Computed values

Task: estimate the HSE06 on r2SCAN geometries result for a Ga atom (bonded to 4 O; 3.85 Å from the defect) at an O vacancy (charge 0; the missing O was bonded to 3 In and 1 Zn; nearest metals In at 1.5 Å, In at 2.0 Å, In at 2.4 Å, Zn at 2.5 Å and Zn at 3.1 Å) in InGaZnO$_4$ in the amorphous phase (remark: such values missed their lab check; a learned potential made the glass).
Answer: C_Q(⁷¹Ga) -11.2 MHz

Q: What does HSE06 on r2SCAN geometries give for a Ga atom (bonded to 4 O; 3.50 Å from the defect) at an O vacancy (charge +2; the missing O was bonded to 3 Ga; nearest metals Ga at 2.3 Å, Ga at 2.4 Å, Ga at 2.7 Å, Ga at 3.0 Å and Ga at 3.3 Å) in Ga$_2$O$_3$ in the amorphous phase (remark: such values missed their lab check; a learned potential made the glass)?
A: The C_Q(⁷¹Ga) is 33.1 MHz.

Task: estimate the HSE06 on r2SCAN geometries result for a Ga atom (bonded to 5 O; 2.95 Å from the defect) at interstitial H (charge +1; as a hydroxyl; nearest metals In at 2.7 Å, In at 2.7 Å, In at 2.9 Å, Ga at 2.9 Å and In at 3.0 Å) in amorphous In-Ga-O with In:Ga = 1:1 (remark: such values missed their lab check; a learned potential made the glass).
Answer: C_Q(⁷¹Ga) 19.8 MHz

Q: What does DFT-r2SCAN give for a Ga atom (bonded to 4 O; 3.93 Å from the defect) at interstitial H (charge -1; as H on metal; nearest metals In at 1.8 Å, Zn at 2.2 Å, Zn at 2.9 Å, Zn at 2.9 Å and Ga at 3.1 Å) in amorphous mixed oxide of indium, gallium and zinc in the atomic proportions 1:3:2 (remark: such values missed their lab check; a learned potential made the glass; usually not the lowest form at this charge; includes a lasting rearrangement of the glass)?
A: The C_Q(⁷¹Ga) is 10.0 MHz and the asymmetry η$_Q$ of the quadrupole coupling tensor is 0.85.

Task: estimate the LAK on r2SCAN geometries result for a Ga atom (bonded to 4 O; 3.73 Å from the defect) at an O vacancy holding two H (charge +2; as one H on metal and a hydroxyl; the missing O was bonded to 4 Zn; nearest metals Zn at 2.0 Å, Zn at 2.3 Å, Zn at 2.3 Å, Zn at 2.3 Å and Zn at 3.5 Å) in amorphous mixed oxide of indium, gallium and zinc in the atomic proportions 1:1:4 (remark: such values missed their lab check; a learned potential made the glass).
Answer: C_Q(⁷¹Ga) 16.2 MHz

Q: What does LAK on r2SCAN geometries give for a Ga atom (bonded to 5 O at 1.85 to 2.09 Å) in amorphous Ga-Zn-O with Ga:Zn = 5:1 (defect-free, quenched sample 2) (remark: such values missed their lab check; a learned potential made the glass)?
A: The C_Q(⁷¹Ga) is -23.8 MHz.